DFT results

Calculations on Ca2TiO4 in Pbca with GGA-PBEsol yield an energy of formation of -3.17 eV/atom.
Calculations on HfSb2SeS4 in C2/m (no spin) with r²SCAN+rVV10 yield an energy of formation of -0.83 eV/atom.